We ran HISS + transition-state theory with a kT/h prefactor on an O vacancy near the interface of HfO2/SiO2 on Si(001) (0.3 Å into the Si from interface 1, the upper (001) face of Si against SiO2, total charge +1, reaction: Si-H-Si → Si-Si + H on a nearby anion) (remark: one path at one site in one model; not checked against measurements) and found that its log10 k_f (k_f in s⁻¹, ZPE-corrected) at 125 °C is -16.8 and its log10 k_f (k_f in s⁻¹, ZPE-corrected) at 400 °C is -4.5.
When the 11 O atoms (those within 4 Å of the defect) at an O vacancy holding one H (charge +1; as H on metal; the missing O was bonded to 3 In and 1 Zn; nearest metals Zn at 1.9 Å, In at 2.0 Å, In at 2.4 Å, In at 2.4 Å and Ga at 3.5 Å) in InGaZnO4 with an amorphous structure is calculated with r2SCAN (remark: not checked against measurements; a learned potential made the glass; without the cell's charged background, about 0.2 eV higher per unit of positive charge), the average initial-state O 1s BE shift vs. the same atoms in the defect-free cell is 0.22 eV.
We ran HSE06 on r²SCAN+rVV10 geometries on a t-ZrO2 (110) slab in vacuum (P42/nmc, 6 cation layers) (indexed on a 3.6 × 3.6 × 5.2 Å cell, bare) (remark: not checked against measurements; it may have no barrier to the lower form; only metastable; the k-mesh can miss a band edge) and found that its electron affinity measured from the bulk E_C to the mean of the two surface vacuum levels is 3.14 eV.
We ran ωB97X-D3(BJ) on gaseous As(tBu)⁻ (doublet, anion of: (tert-butyl)arsenic) and found that its ZPE is 3.261 eV.